First-principles data

pristine Cu(111), surface Cu atom (bonded to 9 Cu, and to C of the adsorbate; 0.1 Å above the adsorbate-free surface's top heavy atom; one of 3 alike) beside intact adsorbed benzaldehyde, adsorbate coverage of 1.14 per nm²
functional: r2SCAN on r2SCAN+rVV10 geometries
Bader charge of Cu (ground state): 0.11 e
Bader charge of Cu (with the core hole, counting its charge): 0.60 e
range of the initial-state Cu 2p3/2 shifts over the like atoms (highest less lowest): 0.14 eV